DFT-r2SCAN predicts that Li11Ti24N36 (Cmmm) has a formation energy of -1.6 eV/atom.
DFT-r2SCAN predicts that Hf2Ta5Fe6 (R-3m) has a bulk modulus of 168 GPa.